ordered Mg$_{0.5}$Hg$_{0.5}$Te [No. 122] was studied in GGA-PBEsol, where its softest optical mode frequency at q = 0 (negative if unstable) equals 25.54 1/cm.